Crystal, Symmetry, Case, Functional, Remark, Result
hexagonal boron nitride, -, "B-site Al paired with B-site Al, at the measured lattice, charge +1, spin 1/2, about C2 symmetry, nucleus: N with 3 B at 1.43 to 1.47 Å, 2.42 Å from the atom with the most spin, mean of 2 alike", HSE, -, isotropic ¹⁴N hyperfine coupling a 4.02 MHz; axial ¹⁴N hyperfine coupling b (A∥ = a + 2b) 1.87 MHz; quadrupole coupling eQVzz/h of ¹⁴N 0.58 MHz; field-gradient asymmetry η 0.56; net spin on the atom (in its Voronoi cell) 0.028 electrons; net s spin on the atom (in its PAW sphere) 0.002 electrons
silicon, "Fd-3m, no. 227", "Ru substituting for Si at the 90° Shockley partial, Burgers vector 1/6⟨112⟩, line along ⟨110⟩, glide plane (111), core structure: glide set, with the single-period reconstruction, one defect per 15.4 Å of line", r²SCAN, -, "distance from Ru to its nearest atom (at the core, charge 0) 2.23 Å; Löwdin charge of Ru (at the core, charge 0) 0.15 e; distance of its best site from the core's centre (charge 0) 1.7 Å; excess Voronoi volume of its best site in the clean core (charge 0) 1.1 %"
bare β-Si3N4(0001), -, "Cl atom (in Cl2Si; bonded to Si, and to Si of the surface) of the adsorbed product of the step SiCl3* → SiCl2* + Cl* (earlier: Si2Cl6 dissociates at its bond to SiCl3; SiCl3 = trichlorosilyl), coverage 0.67 per nm²", r2SCAN ΔSCF on r2SCAN+rVV10 geometries, "not checked against measurements; the surface is metastable, as it has a lower form; the product may have lower forms", core-level Cl 2p3/2 binding-energy shift (relative to Cl bonded to Si in gaseous Si2Cl6) -0.61 eV; initial-state part of the Cl 2p3/2 shift (relative to Cl bonded to Si in gaseous Si2Cl6) 0.87 eV; final-state (screening) part of the Cl 2p3/2 shift (relative to Cl bonded to Si in gaseous Si2Cl6) -1.48 eV
amorphous indium gallium zinc oxide with an atomic ratio of In:Ga:Zn = 1:3:6, -, "Zn atom (bonded to 4 O; 3.15 Å from the defect) at an O vacancy holding two H (charge +2; as one H on metal and a hydroxyl; the missing O was bonded to 3 In and 1 Zn; nearest metals In at 2.2 Å, In at 2.4 Å, Zn at 2.5 Å, In at 3.1 Å and In at 3.2 Å)", LAK on r2SCAN geometries, such values missed their lab check; a learned potential made the glass, quadrupole coupling C_Q of ⁶⁷Zn 18.3 MHz
rhodium silicide, "Pnma, no. 62", "suspended 0.84 nm diameter [001]-oriented nanowire, Rh13Si13 per period, 26 atoms in total", RPBE on rescaled r2SCAN geometries, partly reconstructed from the ideal cut, density of states at the Fermi level 0.842 states/(eV atom)
3C-silicon carbide, -, "Si-site Er, charge-neutral paramagnetic centers with 1 unpaired electron, N_def = 1×10^20 cm^-3", r2SCAN + T-matrix and Boltzmann transport, this method missed its lab check; leaves out scattering by the defect's spin or reorientation, mean phonon-defect scattering rate from the force-constant change alone (2 THz) 0.70 ns⁻¹; mean phonon-defect scattering rate from the force-constant change alone (3 THz) 4.9 ns⁻¹; mean phonon-defect scattering rate from the force-constant change alone (4 THz) 32 ns⁻¹; mean phonon-defect scattering rate from the force-constant change alone (6 THz) 230 ns⁻¹; mean phonon-defect scattering rate from the force-constant change alone (8 THz) 130 ns⁻¹; mean phonon-defect scattering rate from the force-constant change alone (12 THz) 55 ns⁻¹
"Sc-substituted Pbca ZrO2 (antipolar orthorhombic), Sc/(all cations) = 12.5%, compensating O vacancy site fraction = 3.12%", -, "in-plane lattice fixed to the polar phase's (001) plane at -2% biaxial strain, most stable orientation of this phase, one Zr28Sc4O62 special quasirandom structure", HSE06 on r2SCAN+rVV10 geometries, not checked against measurements; the polar phase is strongly distorted, highest filled level relative to the polar Pca21 film's (aligned at the anions) -0.21 eV; lowest empty level relative to the polar Pca21 film's (aligned at the anions) -0.23 eV
IGZO, "P2/m, no. 10", "missing Zn atom paired with Zn-site Al, no cation disorder, net spin moment per supercell 1 μB in charge state +2 and 0 μB in charge state +1", r²SCAN, one charge is never the lowest (negative U); such values missed their lab check, "effective phonon energy (charge +2, along the +2/+1 configuration coordinate) 26 meV; relaxation energy (charge +1, from the geometry of charge +2) 1.32 eV; Huang Rhys factor (charge +1, from the geometry of charge +2) 41; effective phonon energy (charge +1, along the +2/+1 configuration coordinate) 29 meV"
amorphous In2O3 (a-In2O3), -, "O atom (bonded to 4 In; 3.23 Å from the defect) at interstitial H (charge +1; as a hydroxyl; nearest metals In at 2.5 Å, In at 2.6 Å, In at 2.7 Å, In at 2.8 Å and In at 3.0 Å)", r²SCAN, "not checked against measurements; a learned potential made the glass; without the cell's charged background, about 0.2 eV higher per unit of positive charge; with the core hole its sign may differ", initial-state O 1s binding-energy shift (relative to its element's mean in the defect-free film) -0.20 eV; initial-state O 1s binding-energy shift (relative to the same atom without the defect) 0.07 eV
α-cristobalite SiO2(101) with 4.9 single silanols per nm², -, "band of the O-H stretch of weakly hydrogen-bonded OH bonded to Si (2 modes per cell) at the reacting site after the step O-MoCl4* + SiH4 → O-MoHCl3* + SiH3Cl (earlier: MoCl5 binds at O-H and loses Cl as HCl), 1.6 nm² cell", rev-vdW-DF2, such values missed their lab check in r2SCAN+rVV10; the product may have lower forms, harmonic wavenumber (intensity-weighted mean) 3602 cm-1
reaction Zn(C2H5)(acac)* → Zn(acac)* + C2H5* on Co(0001), -, acac: acetylacetonate, rev-vdW-DF2, -, Zn-C distance in the transition state (breaking bond) 2.13 Å; magnitude of the transition state's imaginary frequency (rigid slab) 57 cm-1; net Bader charge on the adsorbate in the transition state -0.12 e; zero-point correction to the forward barrier 0.03 eV
P occupying Sc sites at the coincidence-lattice interface of Al3Sc(111) against Ta-terminated TaN(0001) (WC structure), -, "substitutional solute on the Sc sublattice at 3.0 Å from the interfacial plane, 0.87 nm² per solute, 1:4 supercell matching, rotation 0°, in-plane strain in TaN of -1.6% and -1.6%", r²SCAN, "not checked against measurements; an idealized interface, with no sites tried inside the TaN; the solute relaxes over 1 Å off that site", segregation energy from a substitutional site in bulk Al3Sc (negative if bound) -0.21 eV
Gd dopant on the Hf site at the 180° (110) domain wall in orthorhombic Pca2_1 Hf0.5Zr0.5O2, -, "tetragonal order reversed, polar layers in registry, cation planes alternating along the c axis, q = -1 e, defect site (0, 0, 0) referred to the non-polar parent cell, 1 defect / 74 Å² of wall, O-through-cation-plane wall motion", r2SCAN on r2SCAN+rVV10 geometries, not checked against measurements; depends on the cell's width, barrier for the same area of wall without the defect 0.262 eV
"polar orthorhombic (Pca2_1) HfO2, Y on 12.5% of cation sites, Ti on 6.25% of cation sites, compensating O vacancies on 3.12% of O sites", -, "zero pressure, single Hf26Y4Ti2O62 SQS realization, uniform (no nucleation or domain walls) switching via Pbcm with through-plane O displacement past the cations", r2SCAN+rVV10, the polar phase is strongly distorted, volume per cation site (at the transition state) 33.40 Å³; calculated band gap (at the transition state) 3.37 eV
aluminum nitride, -, "Al-site Zn paired with Al-site Li, charge 0, spin 3/2, about Cs symmetry, nucleus: Al with 4 N at 1.86 to 1.89 Å, 3.82 Å from the atom with the most spin, mean of 2 alike", DD-PBE0 on HSE06 geometries, the isotropic part lacks core polarization, isotropic ²⁷Al hyperfine coupling a -8.76 MHz; axial ²⁷Al hyperfine coupling b (A∥ = a + 2b) 0.33 MHz
polar Pca2₁ phase of HfO2 with 6.25 cat.% Sc and compensating vacancies on 1.56% of O sites, -, "(001) film, +1% biaxial strain, Hf30Sc2O63 SQS cell, homogeneous polarization switching via the tetragonal phase", r2SCAN+rVV10, this method missed its lab check; the tetragonal structure is distorted; real films switch at far lower fields, intrinsic coercive field from the path's steepest slope (forward) 15.8 MV/cm; intrinsic coercive field from the path's steepest slope (backward) 14.8 MV/cm
"AlN (wurtzite), Zr content 6.25% of cation sites, compensating cation vacancies 2.08% of cation sites", -, "(0001) film, in-plane biaxial strain -1%, a single quasi-random Al44Zr3N48 configuration, best (lowest) unconstrained path found for reversing P in 48 f.u.", GGA-PBEsol, not checked against measurements, switching barrier 74.9 meV per formula unit
Cl-terminated Ge(001)-(2×1) except at the reaction site, -, "reaction SiHCl3(g) → SiCl3* + H* (dissociative adsorption) at the two atoms of one dimer (bare Ge and bare Ge), 2.56 nm² simulation cell", HSE06-D3(BJ)//r2SCAN+rVV10, r2SCAN+rVV10 missed its lab check on barriers, activation barrier (from the adsorbed state) 1.06 eV; transition-state energy (relative to the separated reactants) 0.25 eV; reverse barrier 1.99 eV; overall barrier (largest rise from any state to a later one) 1.06 eV
sapphire (aluminium oxide), -, "Al-site Ir, charge +2, spin 1, about C1 symmetry, nucleus: Al with 6 O at 1.81 to 2.04 Å, 2.89 Å from the atom with the most spin", HSE, -, quadrupole coupling eQVzz/h of ²⁷Al -3.57 MHz; field-gradient asymmetry η 0.37; net spin on the atom (in its Voronoi cell) 0.004 electrons; net s spin on the atom (in its PAW sphere) 0.002 electrons; net p spin on the atom (in its PAW sphere) 0.002 electrons
NiSi2, Fm-3m, "O migration by the interstitial mechanism, under 1 bar each of H2O and H2, as if the solution stayed dilute and no compound formed", r2SCAN+rVV10 + harmonic transition-state theory on rescaled r2SCAN geometries and vibrations, not checked against measurements, log10 of the permeability in atoms/(m s) (100 °C) -8.3; log10 of the permeability in atoms/(m s) (400 °C) 4.7; log10 of the permeability in atoms/(m s) (800 °C) 10.8
a bilayer of ZrSSe (Se-Zr-S from the bottom) on SnS2 in AbC BaC stacking, -, "sites lettered from the bottom, anions in capitals, strained to a common lattice", DFT-LDA, not checked against measurements, calculated band gap 0.41 eV
unstrained Si0.25Ge0.75(001) with an overlayer of SiO2, -, added F atom (bonded to 1 Ge at 1.75 Å; 1.0 Å into the amorphous SiO2 from the interface) at a Ge dangling bond (backed by two Ge and one Si) with added F (charge 0; 0.2 Å into the amorphous SiO2 from the interface) in a stack, r2SCAN ΔSCF on HSE06 geometries, atoms' shifts narrowly missed their lab check; one small model of the interface; the alloy is an ordered stand-in, "core-level F 1s binding energy (from the valence band maximum of Si0.25Ge0.75, calibrated to one measured line) 684.22 eV"
interstitially incorporated Mo in amorphous TeO2, -, "total cell charge 0, mean over cells of the lowest-energy site", r²SCAN, this method missed its lab check; a learned potential made the glass, distance from Mo to its nearest atom 1.75 Å
B2* → 2 B* on Co/Si-terminated CoSi(100), -, -, RPBE//rev-vdW-DF2, the surface itself rearranges; the saddle has no imaginary mode on a rigid slab; the top lies below the separated reactants or products, activation barrier from the adsorbed reactant 1.66 eV
"SnSSe stacked AbC AcB on a SnS2 layer, its S side down and Se side up (S-Sn-Se)", -, "site order bottom to top, uppercase = anion, coherently strained layers", HSE06 on r2SCAN+rVV10 geometries, not checked against measurements, calculated band gap 1.57 eV
amorphous Ga-Zn oxide (Ga:Zn = 1:1), -, "Ga atom (with a share of the trapped electrons; neighbours O at 1.87, 1.88 and 1.98 Å; nearest metal Ga at 2.54 Å; 2.83 Å from the defect) at interstitial H (charge -1; as a hydroxyl; nearest metals Ga at 2.4 Å, Ga at 2.6 Å, Zn at 2.7 Å, Ga at 2.8 Å and Ga at 2.8 Å)", r²SCAN, such values missed their lab check; a learned potential made the glass; metals trap two of the electrons, quadrupole coupling C_Q of ⁷¹Ga 22.0 MHz; field-gradient asymmetry η 0.70
homogeneous gas reaction RhH(PF3)4 + O → Rh(PF3)4 + OH (abstraction by O), -, -, r2SCAN-D4//ωB97X-D3(BJ), the same calculation in ωB97M-V missed its lab check on transition metals' reaction enthalpies, reaction enthalpy at 298 K -120.6 kJ/mol
bare (001) surface of C54-TiSi2, -, "surface Si atom (bonded to 2 Si and 4 Ti, and to C of the adsorbate; 0.1 Å above the adsorbate-free surface's top heavy atom) beside intact adsorbed CF3, adsorbate coverage of 0.64 per nm²", PBEsol ΔSCF on r2SCAN+rVV10 geometries, "its lab check passed, but had no case like this; the thin slab distorts; the surface is metastable, as it has a lower form", "core-level Si 2p3/2 binding energy (from the Fermi level, calibrated to one measured line) 99.62 eV; core-level Si 2p3/2 binding-energy shift (relative to the substrate's own line) 0.47 eV"
"heavily germanium-doped AlSb (F-43m, 1.1×10²¹ dopant atoms/cm³ on 6.25% of the aluminum sites)", -, "neutral dopants in a periodic supercell, lattice constants fixed at the undoped r2SCAN+rVV10 values, without SOC", LAK on r2SCAN geometries, not checked against measurements, shift of the valence band edge on doping (aligned at the host's cores) -0.033 eV; spectral weight kept by the valence band edge 99 %; share of the valence band edge on Ge 1.3 %; spin splitting of the valence band edge (minority minus majority) 0.025 eV
elementary step SiH3N(CH3)2* → SiH2N(CH3)2* + H* on the Si termination of TaSi2(10-12) at 17.7 nm⁻² Ta precoverage, -, periodic surface cell of 1.53 square nanometres, harmonic transition-state theory on rev-vdW-DF2, "this method missed its lab check on clean surfaces' barriers; an adsorbed state may be short-lived; it may split as it lands; the layer has a lower arrangement that the search missed; may be too fast, as any rise to the separated fragments isn't counted", log10 of the forward rate constant in s⁻¹ (200 °C) 11.9; log10 of the forward rate constant in s⁻¹ (300 °C) 12.1; log10 of the forward rate constant in s⁻¹ (400 °C) 12.3
clean anatase TiO2(101), -, "C atom (bonded to 2 O and C) of intact adsorbed acetic acid, adsorbate coverage of 0.86 per nm²", HSE06 ΔSCF on r2SCAN+rVV10 geometries, "not checked against measurements; less sure, as electrons probably drifted into a level that the hole pulls down", core-level C 1s binding-energy shift (relative to C bonded to 2 O and C in gaseous AcOH) -0.22 eV
hafnium substituting for gallium near the interface of amorphous HfO2 on amorphous InGaZnO4, -, "3.3 Å into the amorphous InGaZnO4 from interface 1, at a site bonded to 4 O, Fermi level at the VBM of amorphous InGaZnO4, against hcp Hf and α-Ga", HSE, one site in one model; not converged with the cell's size; a hybrid's energy for a metal is a doubtful reference; not checked against measurements, formation energy (charge +1) -6.78 eV